Simulation summary

1. bare Si(001)-2×1 in a supercell containing four dimers, reaction AsH3(g) → AsH2* + H* (dissociative adsorption) at the two atoms of one dimer (bare Si and bare Si), 1.18 nm² cell: transition-state theory on rev-vdW-DF2//r²SCAN+rVV10 (remark: r2SCAN+rVV10 missed its lab check on barriers) log10 of the rate constant of crossing the barrier in s⁻¹ (from the adsorbed state, 800 °C) 10.3, log10 of the rate constant of crossing the barrier in s⁻¹ (from the adsorbed state, 1000 °C) 10.7
2. α-quartz SiO2(0001) slab at a geminal hydroxyl coverage of 9.7 OH/nm², etch step (*O)2SiF2 + H2O(g) + H2O(g) → (*O)SiF2(OH) + *OH + H2O(g) (H2O breaking the Si-O back bond, with a second H2O as the proton's relay), 1.44 nm² cell: transition-state theory on HSE06-D3(BJ)//r²SCAN+rVV10 with a CCSD(T) cluster correction (remark: r2SCAN+rVV10 missed its lab check on barriers) log10 of the rate constant of crossing the barrier in s⁻¹ (from the adsorbed state, 25 °C) -17.3, log10 of the rate constant of crossing the barrier in s⁻¹ (from the adsorbed state, 250 °C) -5.8, log10 of the rate constant of crossing the barrier in s⁻¹ (from the adsorbed state, 600 °C) 0.3